First-principles data

harmonic transition-state theory on rev-vdW-DF2 predicts that *CH₃OH → *CH₃O + *H on CH₂CHCH₂*-precovered Mo(321), 2.7 CH₂CHCH₂* nm⁻² (surface cell area 1.11 nm²) (remark: this method missed its lab check on clean surfaces' barriers) has a log₁₀ of the forward rate constant kf (s⁻¹) at 200 °C of 12.8, a log₁₀ of the forward rate constant kf (s⁻¹) at 300 °C of 12.9 and a log₁₀ of the forward rate constant kf (s⁻¹) at 400 °C of 12.9.
harmonic transition-state theory on optB88-vdW//rev-vdW-DF2 predicts that the reaction ScBr2* → ScBr* + Br* on Sc/Si-terminated ScSi(010) (axes c < a < b) (remark: the same calculation in rev-vdW-DF2 missed its lab check on barriers) has a log₁₀ of the forward rate constant kf (s⁻¹) at 200 °C of 0.5, a log₁₀ of the forward rate constant kf (s⁻¹) at 300 °C of 2.6, a log₁₀ of the forward rate constant kf (s⁻¹) at 400 °C of 4.1 and a log10(k_rev/s⁻¹) at 300 °C, per site at unit coverages of 8.8.
harmonic transition-state theory on optB88-vdW//rev-vdW-DF2 gives the elementary step CH₃CH₂I* → C₂H₅* + I* on F-covered Ir(111) with 11.6 preadsorbed F atoms per nm² (surface cell area 1.03 nm²) (remark: the same calculation in rev-vdW-DF2 missed its lab check on clean surfaces' barriers) a log₁₀ of the forward rate constant kf (s⁻¹) at 200 °C of 9.3, a log₁₀ of the forward rate constant kf (s⁻¹) at 300 °C of 10.0, a log₁₀ of the forward rate constant kf (s⁻¹) at 400 °C of 10.5 and a log10(k_rev/s⁻¹) at 300 °C, per site at unit coverages of 1.3.
harmonic transition-state theory on optB88-vdW//rev-vdW-DF2 gives *N₂O → *N₂ + *O on CH₂CHCHCH₂*-precovered Ru(0001), 2.0 CH₂CHCHCH₂* nm⁻² (surface cell area 1.02 nm²) (remark: the same calculation in rev-vdW-DF2 missed its lab check on clean surfaces' barriers) a log₁₀ of the forward rate constant kf (s⁻¹) at 200 °C of 12.2, a log₁₀ of the forward rate constant kf (s⁻¹) at 300 °C of 12.4, a log₁₀ of the forward rate constant kf (s⁻¹) at 400 °C of 12.5, a log10(k_rev/s⁻¹) at 300 °C, per site at unit coverages of -13.1 and a common logarithm of the reaction probability per surface collision from the gas phase at 300 °C, layer blocking not included of 0.0.
harmonic transition-state theory on optB88-vdW//rev-vdW-DF2 predicts that the reaction Rh(EtCp)(cod)* → Rh(cyclo[CCH2CH2CHCHCH2CH2CH])(EtCp)* + H* on Rh(211) precovered with 7.9 NH per nm² (1.78 nm² cell, cod: 1,5-cyclooctadiene) (remark: the same calculation in rev-vdW-DF2 missed its lab check on clean surfaces' barriers; may be too fast, as any rise to the separated fragments isn't counted) has a log₁₀ of the forward rate constant kf (s⁻¹) at 200 °C of 6.9, a log₁₀ of the forward rate constant kf (s⁻¹) at 300 °C of 7.9 and a log₁₀ of the forward rate constant kf (s⁻¹) at 400 °C of 8.6.
harmonic transition-state theory on optB88-vdW//rev-vdW-DF2 predicts that the surface reaction CO(ads) → C(ads) + O(ads) on Si-terminated NbSi₂(101̄2) with 13.7 Si per nm² preadsorbed (surface cell area 1.53 nm²) (remark: the same calculation in rev-vdW-DF2 missed its lab check on clean surfaces' barriers; the surface itself rearranges; the layer has a lower arrangement that the search missed) has a log₁₀ of the forward rate constant kf (s⁻¹) at 200 °C of 5.4, a log₁₀ of the forward rate constant kf (s⁻¹) at 300 °C of 6.8 and a log₁₀ of the forward rate constant kf (s⁻¹) at 400 °C of 7.8.
harmonic transition-state theory on optB88-vdW//rev-vdW-DF2 gives BH₂OC(CH₃)(CHC(CH₃)(O))* → BHOC(CH₃)(CHC(CH₃)(O))* + H* on Ni(111) (remark: the same calculation in rev-vdW-DF2 missed its lab check on barriers; a lower, chelated state may have been missed) a log₁₀ of the forward rate constant kf (s⁻¹) at 200 °C of 13.0, a log₁₀ of the forward rate constant kf (s⁻¹) at 300 °C of 13.1 and a log₁₀ of the forward rate constant kf (s⁻¹) at 400 °C of 13.1.
harmonic transition-state theory on optB88-vdW//rev-vdW-DF2 predicts that cyclo[CH(SiI₃)CHCHCHCH](ads) → Cp(ads) + SiI₃(ads) on NiSi(010) with Ni/Si termination (b < a < c setting) (remark: the same calculation in rev-vdW-DF2 missed its lab check on barriers) has a log₁₀ of the forward rate constant kf (s⁻¹) at 200 °C of 3.4, a log₁₀ of the forward rate constant kf (s⁻¹) at 300 °C of 5.2, a log₁₀ of the forward rate constant kf (s⁻¹) at 400 °C of 6.4 and a reactive sticking coefficient at 300 °C (log10) of 0.0.
harmonic transition-state theory on optB88-vdW//rev-vdW-DF2 gives cleavage of AlClI₂* into AlI₂* and Cl* on CoAl(110) with Al/Co termination and 6.6 preadsorbed Cl per nm² (surface cell area 0.91 nm²) (remark: the same calculation in rev-vdW-DF2 missed its lab check on clean surfaces' barriers; the layer rearranges into a higher form than its reference, and a lower one may exist; the program warned about an electronic state; no saddle was found on the path; may be too fast, as any rise to the separated fragments isn't counted) a log₁₀ of the forward rate constant kf (s⁻¹) at 200 °C of 6.4, a log₁₀ of the forward rate constant kf (s⁻¹) at 300 °C of 7.7 and a log₁₀ of the forward rate constant kf (s⁻¹) at 400 °C of 8.6.
harmonic transition-state theory on r2SCAN+rVV10//rev-vdW-DF2 predicts that the reaction Ru(Me-amd)2(CO)2* → Ru(Me-amd)(CO)2* + Me-amd* on Ru/Si-terminated CsCl-type RuSi(110) (Me-amd: N,N'-dimethylacetamidinate) (remark: the same calculation in rev-vdW-DF2 missed its lab check on barriers; the path may rise further; only an estimate, as no saddle converged) has a log₁₀ of the forward rate constant kf (s⁻¹) at 200 °C of 8.8, a log₁₀ of the forward rate constant kf (s⁻¹) at 300 °C of 9.3, a log₁₀ of the forward rate constant kf (s⁻¹) at 400 °C of 9.7, a log10(k_rev/s⁻¹) at 300 °C, per site at unit coverages of -14.1 and a reactive sticking coefficient at 300 °C (log10) of -0.3.
harmonic transition-state theory on RPBE//rev-vdW-DF2 predicts that the reaction SiCH3* + H* → CH4* + Si* on Pt(111) has a log10 of the forward rate coefficient in s⁻¹ per surface site at 200 °C, for unit coverages of the reactants of -10.3, a log10 of the forward rate coefficient in s⁻¹ per surface site at 300 °C, for unit coverages of the reactants of -6.2, a log10 of the forward rate coefficient in s⁻¹ per surface site at 400 °C, for unit coverages of the reactants of -3.4 and a log10(k_rev/s⁻¹) at 300 °C, per site at unit coverages of -1.4.
harmonic transition-state theory on RPBE//rev-vdW-DF2 predicts that SiBrCl₂* → SiCl₂* + Br* on Si-terminated ZrSi₂(021) (c < a < b) has a log₁₀ of the forward rate constant kf (s⁻¹) at 200 °C of 7.7, a log₁₀ of the forward rate constant kf (s⁻¹) at 300 °C of 8.6, a log₁₀ of the forward rate constant kf (s⁻¹) at 400 °C of 9.2 and a log10(k_rev/s⁻¹) at 300 °C, per site at unit coverages of 2.0.
harmonic transition-state theory on rev-vdW-DF2 predicts that HN(CH₃)₂(a) → N(CH₃)₂(a) + H(a) on Ti₅Si₃(0001)-Si/Ti (remark: this method missed its lab check on barriers; the program warned about an electronic state) has a log₁₀ of the forward rate constant kf (s⁻¹) at 200 °C of 7.4, a log₁₀ of the forward rate constant kf (s⁻¹) at 300 °C of 8.4, a log₁₀ of the forward rate constant kf (s⁻¹) at 400 °C of 9.2, a log10(k_rev/s⁻¹) at 300 °C, per site at unit coverages of -6.3 and a reactive sticking coefficient at 300 °C (log10) of 0.0.
harmonic transition-state theory on optB88-vdW//rev-vdW-DF2 gives the reaction Ru(acac)2* → Ru(acac)* + acac* on Al-terminated RuAl(100) precovered with 7.4 Al per nm² (1.61 nm² cell, acac: acetylacetonate) (remark: the same calculation in rev-vdW-DF2 missed its lab check on clean surfaces' barriers) a log₁₀ of the forward rate constant kf (s⁻¹) at 200 °C of 9.9, a log₁₀ of the forward rate constant kf (s⁻¹) at 300 °C of 10.6 and a log₁₀ of the forward rate constant kf (s⁻¹) at 400 °C of 11.1.
harmonic transition-state theory on RPBE//rev-vdW-DF2 predicts that the reaction H2O* + Cl* → HCl* + OH* on Al-terminated Ni2Al3(10-11) (remark: a lower minimum lies just before the saddle) has a log10 of the forward rate coefficient in s⁻¹ per surface site at 200 °C, for unit coverages of the reactants of 7.2, a log10 of the forward rate coefficient in s⁻¹ per surface site at 300 °C, for unit coverages of the reactants of 8.3 and a log10 of the forward rate coefficient in s⁻¹ per surface site at 400 °C, for unit coverages of the reactants of 9.0.
harmonic transition-state theory on rev-vdW-DF2 gives SiBrCl₃* → SiBrCl₂* + Cl* on the Si/Ti-terminated C54-TiSi₂(131) surface (lattice parameters a < b < c) (remark: this method missed its lab check on barriers) a log₁₀ of the forward rate constant kf (s⁻¹) at 200 °C of 12.5, a log₁₀ of the forward rate constant kf (s⁻¹) at 300 °C of 12.6, a log₁₀ of the forward rate constant kf (s⁻¹) at 400 °C of 12.6, a log10(k_rev/s⁻¹) at 300 °C, per site at unit coverages of -10.5 and a reactive sticking coefficient at 300 °C (log10) of 0.0.